DFT results

At the HSE06 ΔSCF on r2SCAN geometries level, the (N_O–F_O) defect complex in alpha-SnO (charge 0, atom: Sn with 1 N at 2.16 Å, 2 O at 2.17 to 2.29 Å and 1 F at 2.44 Å, 2.2 Å from the defect) (remark: such values missed their lab check, which had only other elements) shows a Sn 3d BE shift vs. pristine crystal of -0.17 eV.